{"formula": "Mo(110)/amorphous Al₂O₃/Mo(110) with an excess of 6.2 O atoms nm⁻²", "case": "O atom (bonded to 3 Al at 1.73 to 1.95 Å; 3.4 Å into the amorphous Al2O3 from the electrode's outer plane) in a stack", "xc": "r2SCAN ΔSCF", "remark": "atoms' shifts narrowly missed their lab check; one small model of the interface; the stack has a lower, rebuilt form; the oxide's binding energies are probably too high", "core-level O 1s binding energy (from the Fermi level, calibrated to one measured line) [eV]": 531.49}
{"formula": "amorphous Al2O3 with 7.2 F per nm²", "case": "surface O atom (bonded to Al, and to B of the adsorbate; 0.3 Å above the adsorbate-free surface's top heavy atom) beside reacted BCl3 (split into BCl2 (on O) and Cl (on Al)), coverage 0.90 per nm²", "xc": "PBEsol ΔSCF on r2SCAN+rVV10 geometries", "remark": "its lab check passed, but had no case like this; one small patch, and a learned potential made the glass; the surface is metastable, as it has a lower form; other products may be lower", "core-level O 1s binding energy (from the vacuum level of the adsorbate-free surface, calibrated to one measured line) [eV]": 538.24, "core-level O 1s binding-energy shift (relative to the substrate's own line) [eV]": 0.50}
{"formula": "silanol-terminated SiO₂ (α-cristobalite, (101) face) with 4.9 single ≡Si–OH sites per nm²", "case": "O atom (in a molecule with no bond to the surface; bonded to S; accepting 2 H bonds from O) of intact adsorbed MeSO3H, surface coverage 0.61 nm⁻²", "xc": "PBEsol ΔSCF on r2SCAN+rVV10 geometries", "remark": "its lab check passed, but had no case like this", "core-level O 1s binding energy (from the vacuum level of the adsorbate-free surface, calibrated to one measured line) [eV]": 538.02, "core-level O 1s binding-energy shift (relative to the substrate's own line) [eV]": 0.08}
{"formula": "1 ML H(fcc)/Ru(0001)", "case": "O atom (bonded to O, and to Ru of the surface) of intact adsorbed O2, surface coverage 0.99 nm⁻²", "xc": "PBEsol ΔSCF on r2SCAN+rVV10 geometries", "remark": "at best metastable, as a reacted form is lower; a bond of the surface opens", "core-level O 1s binding energy (from the Fermi level, calibrated to one measured line) [eV]": 530.66}